formula & space group & system & theory & remark & result \\
\hline
GaN in the NaCl (B1) structure containing 16.7% magnesium and 8.33% niobium on the metal sites & - & unstressed, disorder represented by a single Ga36Mg8Nb4N48 quasirandom cell & r²SCAN & the same calculation in HSE06 missed its lab check & calculated E_gap (counting any defect levels) 1.89 eV \\
amorphous indium gallium zinc oxide with an atomic ratio of In:Ga:Zn = 2:1:2 & - & O atom (bonded to 2 In, 1 Ga and 1 Zn at 1.93 to 2.14 Å), melt-quench model no. 1, without defects & HSE06 on r2SCAN geometries & such values missed their lab check; a learned potential made the glass & ¹⁷O quadrupolar coupling constant C_Q -1.95 MHz \\
the gas-phase dissociative electron attachment e⁻ + Ga(SiCl3)Cl2 → GaCl2 + SiCl3⁻ & - & - & ωB97M-V//ωB97X-D3(BJ) & not checked against measurements & thermochemical threshold Eth(0 K) -0.16 eV \\
amorphous InGaZnO4 cooled from the melt at 270 K/ps & - & Zn atom (neighbours O at 1.92, 2.07, 2.07, 2.09 and 2.12 Å; nearest metal Zn at 3.02 Å; 4.39 Å from the defect) at interstitial H (charge 0; as H on metal; nearest metals Zn at 1.8 Å, Ga at 2.0 Å, Zn at 2.7 Å, In at 3.1 Å and Ga at 3.1 Å) & HSE06 on r2SCAN geometries & a learned potential made the glass; the structure isn't a minimum in HSE06; this form is never the stable one in HSE06 & s-projected atomic spin population (PAW sphere) -0.001 electrons; p contribution to the atom's net spin in its projector augmented-wave (PAW) sphere 0.001 electrons; d-orbital spin population in the atom's PAW sphere 0.003 electrons \\
BH2OC(CH3)(CHC(CH3)(O))* → acac* + BH2* on Ru(10-15) & - & acac: acetylacetonate & RPBE//rev-vdW-DF2 & not checked against measurements & reaction energy at infinite separation of the adsorbed species -0.58 eV \\
[AsO4]³⁻ trianion in the aqueous phase & - & singlet tetrahedral complex & B3LYP-D4/C-PCM with no outer waters & - & max. harmonic vib. freq. 753 1/cm \\
polar orthorhombic Hf0.5Zr0.5O2 with Sn substituting for 12.5% of the cations & - & stress-free, single Hf14Zr14Sn4O64 special quasirandom structure, lowest-barrier path found without constraints for polarization reversal in 32 formula units & r²SCAN & not checked against measurements; the saddle is unconfirmed & polarization reversal barrier 23.3 meV per formula unit \\
PtSi & Pnma & off-center O on Pt's site & RPBE & not checked against measurements; the crystal distorts easily, so it may depend on the cell & formation energy relative to the most stable O site in the extreme Pt-rich limit, where a native defect has zero formation energy 0.00 eV; formation energy relative to the most stable O site in the extreme Si-rich limit, where a native defect has zero formation energy 0.00 eV; formation energy relative to the most stable O site, at the midpoint of the chemical potential range 0.00 eV \\